First-principles data

We ran PBE+D3(BJ) on an atomically thin sheet of HfSnS₄ (C2/m, monoclinic) (1 monolayer) and found that its average nearest-neighbor distance is 2.551 Å, its distance between the outermost atomic planes is 2.945 Å, its lattice parameter a is 3.627 Å and its b is 6.360 Å. We ran PBE on the (112̄0) surface plane of HfZrNbN₃ (P3m1, trigonal) (8.0 Å thick layer) and found that its average nearest-neighbor distance is 2.131 Å, its slab thickness between the outermost nuclei is 6.548 Å and its shortest interatomic distance is 2.023 Å. We ran PBE on the (101̄0) surface plane of MgZnSe₂ (P6₃mc, hexagonal) (3.6 Å thick layer) and found that its average nearest-neighbor distance is 2.427 Å, its slab thickness between the outermost nuclei is 2.476 Å and its shortest interatomic distance is 2.390 Å. When the (112̄0) surface plane of BaSi₂ (P6/mmm, hexagonal) (16.4 Å thick layer) is calculated with PBEsol, the average nearest-neighbor distance is 2.713 Å, the slab thickness between the outermost nuclei is 14.79 Å and the shortest interatomic distance is 2.352 Å. When a sheet of Ta3S5Te (Cm) (2 layers) is calculated with PBE+D3(BJ), the average nearest-neighbor distance is 2.469 Å, the distance between the outermost atomic planes is 9.780 Å and the average interlayer spacing is 6.271 Å. When a thin (112̄0)-oriented layer of AgCd (≈8 Å thick, Ag → Cu substitution at the outermost Ag sites) is calculated with PBEsol, the average nearest-neighbor distance is 2.686 Å, the distance between the outermost atomic planes is 6.004 Å and the nearest-neighbor distance between a substituted site and the rest of the film is 2.552 Å. When the (001) surface plane of MgAl (P2/m, monoclinic) (15.1 Å thick layer) is calculated with PBEsol, the average nearest-neighbor distance is 2.875 Å, the slab thickness between the outermost nuclei is 12.84 Å and the shortest interatomic distance is 2.775 Å. When a sheet of 1T-TaS2 (P-3m1) (1 layer) is calculated with PBE+D3(BJ), the average nearest-neighbor distance is 2.471 Å, the distance between the outermost atomic planes is 3.083 Å and the lattice parameter a is 3.345 Å. When the (112̄0) surface plane of HgZnSeTe (P3m1, trigonal) (6.5 Å thick layer) is calculated with PBEsol, the average nearest-neighbor distance is 2.497 Å, the slab thickness between the outermost nuclei is 4.625 Å and the shortest interatomic distance is 2.370 Å. When the (100) surface plane of TaNbO₅ (Pmn2₁, orthorhombic) (3.8 Å thick layer) is calculated with LDA, the average nearest-neighbor distance is 1.851 Å, the slab thickness between the outermost nuclei is 2.250 Å and the shortest interatomic distance is 1.807 Å. We ran PBE+D3(BJ) on an atomically thin sheet of SnGeSb₄Te₈ (Cm, monoclinic) (1 monolayer) and found that its average nearest-neighbor distance is 2.970 Å, its distance between the outermost atomic planes is 11.23 Å, its lattice parameter a is 4.243 Å and its b is 7.356 Å. When a (11-20) film of Ta2BP (about 8 Å thick (on the ordered crystal's own axes), with Ga for the outermost B) is calculated with PBEsol, the average nearest-neighbor distance is 2.313 Å, the distance between the outermost atomic planes is 8.024 Å and the nearest-neighbor distance between a substituted site and the rest of the film is 2.673 Å. We ran PBE+D3(BJ) on a sheet of VNbSe4 (P2/m) (2 layers) and found that its average nearest-neighbor distance is 2.517 Å, its distance between the outermost atomic planes is 9.364 Å and its average interlayer spacing is 6.043 Å. When the (110) surface plane of Hf₃TiC₂N₂ (P4mm, tetragonal) (4.5 Å thick layer) is calculated with PBE, the average nearest-neighbor distance is 2.154 Å, the slab thickness between the outermost nuclei is 2.421 Å and the shortest interatomic distance is 2.063 Å. We ran PBEsol on the (112̄0) surface plane of RuIr (R3̄m, rhombohedral) (8.0 Å thick layer) and found that its average nearest-neighbor distance is 2.566 Å, its slab thickness between the outermost nuclei is 6.476 Å and its shortest interatomic distance is 2.536 Å. When the (111) surface of L12 MnPt3 (Pm-3m) (8.9 Å film) is calculated with LDA, the average nearest-neighbor distance is 2.669 Å, the slab thickness between the outermost nuclei is 6.667 Å and the shortest interatomic distance is 2.643 Å. When an atomically thin sheet of ScBi₂SbTe₆ (Cm, monoclinic) (number of layers: 2) is calculated with PBE+D3(BJ), the average nearest-neighbor distance is 2.969 Å, the distance between the outermost atomic planes is 17.56 Å and the average interlayer spacing is 10.15 Å. We ran PBEsol on the (001) surface plane of CoNiAl₂ (P2₁, monoclinic) (4.6 Å thick layer) and found that its average nearest-neighbor distance is 2.304 Å, its slab thickness between the outermost nuclei is 2.817 Å and its shortest interatomic distance is 2.285 Å. We ran PBEsol on the (112̄0) surface plane of Al₂O₃ (R3̄, rhombohedral) (4.8 Å thick layer) and found that its average nearest-neighbor distance is 1.753 Å, its slab thickness between the outermost nuclei is 4.105 Å and its shortest interatomic distance is 1.696 Å. When the (100) surface plane of In₃Cu₅O₄ (P2, monoclinic) (4.5 Å thick layer) is calculated with PBE, the average nearest-neighbor distance is 1.940 Å, the slab thickness between the outermost nuclei is 4.469 Å and the shortest interatomic distance is 1.841 Å. We ran PBEsol on the (010) surface plane of alpha-Ga (11.5 Å thick layer) and found that its average nearest-neighbor distance is 2.598 Å, its slab thickness between the outermost nuclei is 9.512 Å and its shortest interatomic distance is 2.548 Å. We ran PBEsol on the (101̄0) surface plane of PdCrSb₂ (P3̄m1, trigonal) (7.1 Å thick layer) and found that its average nearest-neighbor distance is 2.673 Å, its slab thickness between the outermost nuclei is 5.688 Å and its shortest interatomic distance is 2.647 Å. When the (100) surface plane of Ga₄AlAs₅ (Imm2, orthorhombic) (6.0 Å thick layer) is calculated with PBEsol, the average nearest-neighbor distance is 2.455 Å, the slab thickness between the outermost nuclei is 4.513 Å and the shortest interatomic distance is 2.439 Å. We ran PBEsol on the (110) surface plane of GeSiO₄ (I4₁md, tetragonal) (4.3 Å thick layer) and found that its average nearest-neighbor distance is 1.752 Å, its slab thickness between the outermost nuclei is 4.028 Å and its shortest interatomic distance is 1.711 Å. When an atomically thin sheet of NbMoSe₄ (Pmma, orthorhombic) (number of layers: 2) is calculated with PBE+D3(BJ), the average nearest-neighbor distance is 2.551 Å, the distance between the outermost atomic planes is 9.713 Å and the average interlayer spacing is 6.304 Å. We ran r2SCAN on the (112̄0) surface plane of PbFCl (P6₃/mmc, hexagonal) (6.4 Å thick layer) and found that its average nearest-neighbor distance is 2.524 Å, its slab thickness between the outermost nuclei is 4.161 Å and its shortest interatomic distance is 2.239 Å. When the (110) surface plane of cristobalite-like GeSe₂ (I4̄2d, tetragonal) (10.2 Å thick layer) is calculated with PBEsol, the average nearest-neighbor distance is 2.315 Å, the slab thickness between the outermost nuclei is 9.912 Å and the shortest interatomic distance is 2.166 Å. When the (110) surface plane of TiNbCu₄ (Amm2, orthorhombic) (7.7 Å thick layer) is calculated with PBEsol, the average nearest-neighbor distance is 2.497 Å, the slab thickness between the outermost nuclei is 6.810 Å and the shortest interatomic distance is 2.445 Å. When the (010) surface of Al2PSb (Cm) (8.3 Å film) is calculated with PBE, the average nearest-neighbor distance is 2.437 Å, the slab thickness between the outermost nuclei is 7.073 Å and the shortest interatomic distance is 2.334 Å. We ran PBEsol on the (110) surface of InAlN2 (I-42d) (8.3 Å film) and found that its average nearest-neighbor distance is 1.915 Å, its slab thickness between the outermost nuclei is 6.991 Å and its shortest interatomic distance is 1.798 Å. When an atomically thin sheet of BiSbSeTe₂ (R3m, rhombohedral) (number of layers: 3) is calculated with PBE+D3(BJ), the average nearest-neighbor distance is 3.014 Å, the distance between the outermost atomic planes is 26.90 Å and the average interlayer spacing is 9.880 Å. When the (11-20) surface of NiFe (R-3m) (8.8 Å film) is calculated with PBE, the average nearest-neighbor distance is 2.448 Å, the slab thickness between the outermost nuclei is 7.506 Å and the shortest interatomic distance is 2.411 Å.